Computed values

* Si(100)-(2×1) with the dangling bond of every dimer atom saturated by one Cl, surface Cl atom (bonded to Si of the adsorbate; 2.8 Å above the adsorbate-free surface's top heavy atom) beside reacted SiH2I2 (split into ClH2ISi (with Cl from the slab, with no bond to the surface) and I (on Si)), surface coverage 0.85 nm⁻²: r2SCAN+rVV10 (remark: other products may be lower) surface–adsorbate Cl–Si bond length 2.04 angstrom